DFT results

formula, system, functional, remark, ²⁷Al quadrupolar coupling constant [MHz], atomic spin population (Voronoi partitioning) [electrons]
w-aluminum nitride, "pair made of Ga incorporated on the Al sublattice and a vacant Al site, charge -1, spin 1, about C1 symmetry, nucleus: Al with 4 N at 1.86 to 1.89 Å, 3.8 Å from the atom with the most spin, mean of 2 alike", PBEsol on HSE06 geometries, -, 2.90, 0.002
theta-alumina, "oxygen divacancy, charge +1, spin 1/2, on the O site with 3 Al at a mean 1.83 Å and the O site with 3 Al at a mean 1.79 Å, about C1 symmetry, nucleus: Al with 5 O at 1.84 to 1.96 Å, 3.48 Å from the atom with the most spin", PBEsol on HSE06 geometries, this charge is never the stable one, 8.21, 0.134